Computed values

- Co on the Al site at the Σ3 (112)[1-10] symmetric tilt GB in L1_2 Al<sub>3</sub>Sc, number of solute atoms per unit GB area = 0.61 nm⁻²: PBEsol (remark: the functionals differ on the solute's moment) local magnetic moment on the Co solute 0.00 μB
- niobium disilicide (P6<sub>2</sub>22), vacancy-mediated migration of La, Si-substitutional, in a pair with V_Si, rich limits at Δμ<sub>i</sub> = 0 or zero vacancy formation energy, whichever is reached first, without other compounds: optB86b-vdW on r2SCAN geometries (remark: the same calculation in r2SCAN missed its lab check; diffusion in real samples may be far faster) activation energy of diffusion with equilibrium vacancies, Nb-rich 1.47 eV, activation energy of diffusion with equilibrium vacancies, Si-rich 2.27 eV
- antipolar Pbca phase of HfO<sub>2</sub> with Ca and Nb substituted on 6.25% and 12.5% of the cation sites, respectively, unstressed, disorder represented by a single Hf<sub>26</sub>Nb<sub>4</sub>Ca<sub>2</sub>O<sub>64</sub> quasirandom cell: r2SCAN+rVV10 effective coordination number of Nb 6.4, mean bond length at Nb sites 2.043 Å, effective coordination number of Hf 6.8, mean bond length at Hf sites 2.131 Å, effective coordination number of Ca 6.7, mean bond length at Ca sites 2.290 Å
- low-cristobalite SiO<sub>2</sub>(101) carrying 4.9 single (Q³) SiOH groups per 100 Å², reaction O-SiH(NMe2)2* + NH3 → O-Si(NH2)(NMe2)2* + H2 (co-reactant's ligand exchange; following O-H* + SiH(NMe2)3 → O-SiH(NMe2)2* + HNMe2; the grafted Si is bonded to one O of the surface), 1.63 nm² supercell: HSE06-D3(BJ)//r2SCAN+rVV10 with a CCSD(T) cluster correction (remark: not checked against measurements; includes a rearrangement after desorption) E<sub>des</sub> of the gas-phase product -0.41 eV
- the gas-phase oxidative addition TaHCp2 + CH4 → TaH2(CH3)Cp2: PBE0-D3(BJ)//ωB97X-D3(BJ) (remark: the same calculation in ωB97M-V missed its lab check on transition metals' reaction enthalpies; strong spin-orbit coupling is left out) enthalpy of reaction at 298 K -33.7 kJ mol⁻¹
- interstitial H near the interface of HfSiO4 on Si(001), 0.2 Å into the amorphous HfSiO4 from interface 1, the upper (001) face of Si against HfSiO4, bonded to 1 Hf + 1 Si at charge +1, bonded to 1 Si at charge -1, Fermi level at the VBM of Si, against H2 molecules: r2SCAN (remark: one site in one model; includes a wider rearrangement of the stack; not converged with the cell's size; not checked against measurements) defect formation energy E<sub>f</sub> for q = +1 -0.66 eV
- Cl occupying the oxygen site in a-In<sub>2</sub>O<sub>3</sub>: HISS (remark: a learned potential made the glass; not checked against measurements; the sites that gave a value needn't be typical) SD over sites of the energy of incorporation from ½Cl<sub>2</sub> into an existing oxygen vacancy (charge +2 before, +1 after, Fermi level at the conduction band edge) 0.19 eV
- B3-type ZnO with cation-site occupancies of 4.17% Li and 4.17% Y, unstressed, disorder represented by a single Zn<sub>44</sub>Li<sub>2</sub>Y<sub>2</sub>O<sub>48</sub> quasirandom cell: r2SCAN+rVV10 (remark: not checked against measurements) ΔE vs. wurtzite (B4) 30.7 meV per formula unit
- α-quartz GeO2 (P3121), Al on Ge's site next to Si on Ge's site, charge -1, C1 symmetry, local vibrational mode: the highest of 11, mainly a stretch of O-Si: r2SCAN (remark: its lab check passed, but had no case like this) harmonic frequency 1091 cm^-1, ω<sub>harm</sub> (defect ²⁸Si → ³⁰Si) 1081 cm^-1, harmonic vibrational frequency with ¹⁸O substituted for ¹⁶O at an O site 1.59 Å from the defect Si atom 1054 cm^-1
- formation of C<sub>2</sub>H<sub>5</sub>* and I* from CH<sub>3</sub>CH<sub>2</sub>I* on the Ir(111) slab with EtCp preadsorbed at a surface density of 1.9 nm⁻², surface cell area 1.61 nm²: harmonic transition-state theory on optB88-vdW//rev-vdW-DF2 (remark: the same calculation in rev-vdW-DF2 missed its lab check on clean surfaces' barriers; any barrier to entering the layer is left out; further bonds break past the saddle) log10 γ (reaction probability per gas-phase collision with the surface, no blocking by the layer, 300 °C) 0.0
- wurtzite aluminum nitride (P6<sub>3</sub>mc), substitutional Zr impurity at the Al site neighboring a substitutional Ca impurity at the Al site, charge -1, spin 1/2, about Cs symmetry, nucleus: Al with 4 N at 1.89 to 1.90 Å, 5.29 Å from the atom with the most spin: r2SCAN on HSE06 geometries (remark: the isotropic part lacks core polarization) isotropic hyperfine parameter a for ²⁷Al 9.21 MHz, ²⁷Al dipolar hyperfine coupling b (A<sub>∥</sub> = a<sub>iso</sub> + 2b) 0.47 MHz
- F-43m AlP containing 3.8×10²⁰ cm⁻³ of O_P defects (1.56% of P sites), periodically repeated neutral impurity with 3m point symmetry, at the pure host's r2SCAN lattice constants, SOC not included: r2SCAN (remark: not checked against measurements) shift of the valence band maximum on doping, referenced to the host atomic cores -0.008 eV, fraction of spectral weight preserved at the valence band edge 95 %, projection of the VBM state onto O 0.2 %, minority-spin VBM minus majority-spin VBM 0.004 eV, doping-induced conduction band edge shift (aligned at the host cores) 0.010 eV, Bloch spectral weight of the CB edge 86 %